First-principles data

| Crystal | Symmetry | Case | Method | Remark | Result |
|---|---|---|---|---|---|
| Al₆Cu₂CoRh | P3m1, #156 | - | PBEsol | - | density of electronic states g(E) within roughly 0.2 eV on either side of the Fermi level 0.316 states/eV per atom; G_VRH 79.50 GPa; Hill-averaged Young's modulus 198.4 GPa; C11 237.2 GPa; C12 91.70 GPa; C13 63.35 GPa |
| Al₂Ni₃ | Fdd2, #43 | Co incorporated on the Ni sublattice (site 1 of 2), 1 out of 18 | HSE06 | - | density of electronic states g(E) within roughly 0.4 eV on either side of the Fermi level 0.392 states/eV per atom |
| Mg₃CaO₄ | Pmmm, #47 | neutral missing O atom (site 2 of 3), 32-atom cell, μi = μi(pure element) | BEEF-vdW | - | defect formation enthalpy ΔHf 6.70 eV |
| Ag₃SbSe₃ | R3̄, #148 | As incorporated on the Sb sublattice, 1 out of 4 | HISS+SOC | - | theoretical largest spacing between adjacent energy levels near the Fermi level 1.480 eV; theoretical occupied-unoccupied gap 1.480 eV |
| Co₃Fe₂Ge | P3̄m1, #164 | - | HSE06 | doubtful: it includes the strain energy of another functional's geometry | formation energy -0.37 eV per atom |
| fergusonite lutetium orthoniobate | - | (110) slab, 4.7 Å thin film | HSE06 | - | γ_surf 1.00 J m-2 |
| PdSr₂ | I4/mcm, #140 | (101) slab, 7.6 Å thin film | r2SCAN | - | theoretical bandgap energy 0.00 eV |
| AsSeCl | - | neutral As-on-Se antisite in a sheet, supercell of 36 atoms | PBEsol+D3(BJ) | doubtful: the moment doesn't fit the electron count, so bands are partly filled on this k-mesh | theoretical largest spacing between adjacent energy levels near the Fermi level 1.350 eV; theoretical occupied-unoccupied gap 0.000 eV |